DFT results

| Crystal | System | Method | Remark | Decadic logarithm of the forward rate coefficient in s⁻¹ at 200 °C | Decadic logarithm of the forward rate coefficient in s⁻¹ at 300 °C | Decadic logarithm of the forward rate coefficient in s⁻¹ at 400 °C | Decadic logarithm of the reactive sticking coefficient at 300 °C in the absence of blocking by the layer |
|---|---|---|---|---|---|---|---|
| reaction Ru(C2H5)Cp(CO)2* → Ru(cyclo[CCHCHCHCH])(C2H5)(CO)2* + H* on Ru(0001) precovered with 10.1 H per nm² | periodic surface cell of 1.59 square nanometres | harmonic transition-state theory on rev-vdW-DF2 | this method missed its lab check on clean surfaces' barriers; the search may have missed a lower arrangement of the layer; may be too fast, as any rise to the separated fragments isn't counted | 9.3 | 9.8 | 10.2 | 0.0 |